Calculated properties

CaLaAgSe3 (P2_1/m); HSE06; theoretical widest gap near the Fermi level 1.617 eV; theoretical gap between filled and empty levels 1.617 eV